Computed values

[HSE06 hybrid DFT] ordered Hf0.5Zr0.5N (P63/mmc) (remark: doubtful: it includes the strain energy of another functional's geometry): ΔHf = -1.87 eV per atom
[HSE06 hybrid DFT] ordered Sr0.5Ca0.5Mg2GaSn (Amm2): theoretical electronic band gap = 0.00 eV
[r2SCAN meta-GGA] TaLaBa2O6 (R-3), (10-10) biaxial strain, ε∥ = +2.4%, ε⊥ = 0 (remark: without LO-TO splitting): ω_max(Γ) = 745 cm-1
[r2SCAN meta-GGA] LiAg3TiS4 (P-43m): crystal density = 4.032 g/cm^3, mean nearest-neighbour distance = 2.445 angstrom, unit cell dimension a = 5.931 angstrom, average distance between S and its 5 nearest neighbours = 2.528 angstrom
[AM05] RhMg2 (P-3m1): theoretical electronic band gap = 0.00 eV
[DFT (PBEsol)] Sc2InAlN4 (P4mm), +2.25% biaxial strain in the (001) plane, other dimensions held: strain energy per atom = 14.73 meV atom⁻¹, mean biaxial stress (tension positive) = 9.305 GPa
[HISS] SrMgPdSnGe (C2221): theoretical electronic band gap = 0.00 eV
[HSE06 hybrid DFT] 27R-SiC, uniaxial ε_[1-100] = +3%, ε⊥ = 0: theoretical electronic band gap = 2.74 eV [lab value: unstrained SiC (4H, P63mc): band gap = 3.26 eV (indirect)]
[DFT-LDA] AlSr2O3H (I4mm): average electronic part of the relative permittivity = 3.886, long-wavelength index of refraction (isotropic average) = 1.971, optical birefringence (extraordinary minus ordinary) = 0.025
[HSE06 hybrid DFT] Au3Sr2Ge (R-3m), (0001) plane strained biaxially by -1.5% (remark: without LO-TO splitting): ω_max(Γ) = 151 cm-1
[r2SCAN meta-GGA] CrRh (P4/mmm): minimum optical phonon frequency ω_min at the Γ point (imaginary modes negative) = 159.7 cm-1
[HSEsol] FeB2 (P63/mmc) (remark: without LO-TO splitting): ω_max(Γ) = 786 cm-1
[SCAN+rVV10] BaCsP (P4/nmm): ΔHf = -0.85 eV per atom
[WC] MnFe2Si (Fm-3m), -1.6% biaxial strain in the (110) plane: average DOS within approximately ±0.2 eV of the Fermi level = 0.962 states/eV per atom, mean carrier speed at the Fermi energy = 1.346 10⁵ m/s, spin polarization near the Fermi level = 97.91 %, largest on-site spin moment = 2.282 μ_B
[DFT (PBEsol)] SnPb2MgTe3S (Pm): V/N = 29.7 Å³ per atom
[r2SCAN meta-GGA] FeSc3O (Pm-3m), (111) plane strained biaxially by -1.5%: V/N = 16.1 Å³ per atom
[PET-OMat-S (machine-learned potential)] ordered InP0.2As0.6Sb0.2 (R3m): ΔHf = -0.19 eV per atom
[RPA@r2SCAN] Cu2V (Immm): ΔHf = 0.12 eV per atom
[DFT (PBEsol)] Mg4SrO5 (C2/m): hole eff. mass (directional harmonic avg.) = 0.918 m_e, Hill-averaged shear modulus GH = 71.09 GPa, VRH Young's modulus = 172.6 GPa, highest zone-center phonon frequency of the computed cell = 583.7 cm-1, νH = 0.214, longitudinal sound speed in the polycrystalline material = 7.036 km s⁻¹
[PET-OMat-S (machine-learned potential)] δ-WN (P-6m2) (remark: without LO-TO splitting): ω_max(Γ) = 387 cm-1
[HSE06 hybrid DFT] HfLaSr2O6 (C2/m): V/N = 15.7 Å³ per atom
[HSE12s] Ag5Sn (R32): theoretical electronic band gap = 0.00 eV
[AM05] Au5Pt (Cmmm), (100) plane strained biaxially by -1.2%: average DOS within approximately ±0.2 eV of the Fermi level = 0.311 states/eV per atom
[vdW-DF-cx] NiPdFe2Mn2 (P2/m): theoretical electronic band gap = 0.00 eV
[DFT-LDA] LiAgIn2 (Fm-3m): average DOS within approximately ±0.2 eV of the Fermi level = 0.306 states/eV per atom, mean carrier speed at the Fermi energy = 12.63 10⁵ m/s
[PET-OMat-S (machine-learned potential)] Sn2Sc2Y2N (I4/mmm): Hill-averaged shear modulus GH = 47.89 GPa, VRH Young's modulus = 118.9 GPa, elastic stiffness coefficient c11 = 148.0 GPa, elastic stiffness coefficient c12 = 45.09 GPa, elastic stiffness coefficient c13 = 40.64 GPa, elastic stiffness coefficient c33 = 141.9 GPa
[HSE06 hybrid DFT] LiAlSiSe4 (I-4): minimum optical phonon frequency ω_min at the Γ point (imaginary modes negative) = 77.44 cm-1
[optB86b-vdW] Mo2RuNi (Pmm2): ΔHf = 0.02 eV per atom
[optPBE-vdW] Mg3RhCd2 (P4/mmm): average DOS within approximately ±0.2 eV of the Fermi level = 0.343 states/eV per atom
[r2SCAN meta-GGA] SnGe4Si (Imm2), at 4.5 GPa: V/N = 22.9 Å³ per atom
[DFT (PBEsol)] SnIn5Mg2Ni4 (P-42m): average DOS within approximately ±0.4 eV of the Fermi level = 0.489 states/eV per atom, highest zone-center phonon frequency of the computed cell = 243.5 cm-1, E_mix (ref. Ni4Mg3In5 and Ni4In5Sn3, both P-43m) = -3.957 meV atom⁻¹
[r2SCAN+rVV10] RhZnF6 (R-3): largest on-site spin moment = 0.640 μ_B